According to PET-OMat-S (machine-learned potential), tetragonal B4P2AsSb [P-4m2] has a lowest zone-center optical phonon frequency (negative if imaginary) of 127.2 1/cm. According to HSE, orthorhombic Mo2SiGe [Pmmm] has a lowest zone-center optical phonon frequency (negative if imaginary) of -168.8 1/cm. At the MACE-MPA-0 (machine-learned potential) level, ZrFe4Au [F-43m] (-1.5% biaxial strain in the (001) plane) shows a lowest zone-center optical phonon frequency (negative if imaginary) of 96.84 1/cm. According to r²SCAN, Sr2LaTaO6 [R-3] (on the lattice of Ca2LaTaO6) has a lowest zone-center optical phonon frequency (negative if imaginary) of 10.68 1/cm. At the SevenNet-l3i5 (machine-learned potential) level, BaTl2 [Imma] shows a lowest zone-center optical phonon frequency (negative if imaginary) of 11.65 1/cm. At the LDA level, trigonal Cd3MgS3Se [P3m1] shows a lowest zone-center optical phonon frequency (negative if imaginary) of 31.53 1/cm. According to PET-MAD-S 1.6 (machine-learned potential), Mg2Y2Cu2As3P [Cm] has a lowest zone-center optical phonon frequency (negative if imaginary) of 58.06 1/cm. At the SevenNet-0 (machine-learned potential) level, monoclinic LaHTe2 [P21/m] (remark: doubtful: it relaxed to a cell whose proportions differ from the given one's by over 8%) shows a lowest zone-center optical phonon frequency (negative if imaginary) of -65.85 1/cm. According to GGA-PBEsol, orthorhombic Ru2MoW3 [Cmmm] (same cell size and shape as Nb3MoRu2) has a lowest zone-center optical phonon frequency (negative if imaginary) of -71.72 1/cm. According to GFN1-xTB (tight binding), trigonal Ga4P2AsSb [P3m1] (uniaxial strain ε = -2% along [1-100]) has a lowest zone-center optical phonon frequency (negative if imaginary) of 29.68 1/cm. At the r²SCAN level, Y2CN2O2 [P-3m1] shows a lowest zone-center optical phonon frequency (negative if imaginary) of 121.1 1/cm, a mean high-frequency relative permittivity of 3.797, a static refractive index n(0) averaged over directions of 1.949 and a birefringence (ne − no) of 0.281. At the r²SCAN level, tetragonal Al4NPAs2 [I-4] shows a lowest zone-center optical phonon frequency (negative if imaginary) of 133.5 1/cm, a mean κ_lat (T = 300 K) of 35.05 W/(m K), a phonon thermal conductivity κph in the plane normal to c at 300 K of 35.60 W/(m K), a lattice thermal conductivity in the c direction at 300 K of 33.97 W/(m K) and a direction-averaged lattice contribution to the thermal conductivity at 300 K with every element isotopically pure of 35.06 W/(m K). According to GGA-PBEsol, rhombohedral Al3InAsP3 [R3m] has a lowest zone-center optical phonon frequency (negative if imaginary) of 53.90 1/cm, a mean κ_lat (T = 300 K) of 26.72 W/(m K), a phonon thermal conductivity κph in the plane normal to c at 300 K of 32.90 W/(m K) and a direction-averaged lattice contribution to the thermal conductivity at 300 K with every element isotopically pure of 26.76 W/(m K). According to HSE, monoclinic Al4N3P [Pm] (biaxial ε∥ = +1.5%, (001) plane) has a lowest zone-center optical phonon frequency (negative if imaginary) of 171.0 1/cm. According to PET-OMat-S (machine-learned potential), tetragonal Hf3Si2 [P4/mbm] (biaxial ε∥ = +1%, (001) plane) has a lowest zone-center optical phonon frequency (negative if imaginary) of 97.95 1/cm. According to GGA-PBEsol, MgCdSSe [P3m1] (+2% biaxial strain in the (0001) plane) has a lowest zone-center optical phonon frequency (negative if imaginary) of 28.05 1/cm.